Computed values

Compound & Space group & Case & Method & Remark & ²⁷Al quadrupolar coupling constant [MHz] & Spin density integrated over the atom's Voronoi cell [electrons] \\
\hline
wurtzite AlN & P63mc & Hf on Al's site, charge -1, spin 1, about Cs symmetry, nucleus: Al with 4 N at 1.87 to 1.91 Å, 5.35 Å from the atom with the most spin, mean of 2 alike & PBEsol on HSE06 geometries & the ground state is unsure & 2.50 & 0.009 \\